compound; symmetry; case; functional; remark; formation energy from the elements [eV/atom]
CaHLi2P; Cmcm; -; r2SCAN-L; doubtful: it includes the strain energy of another functional's geometry; -0.83
Hg5ZnSeSTe4; P3m1; 2 + 2 superlattice; vdW-DF3-opt2; -; -0.14
B19 WIr; Pmma; -; GGA-PBEsol; -; -0.31
CoNbSi; Pnma; -; BEEF-vdW; doubtful: it includes the strain energy of another functional's geometry; -0.72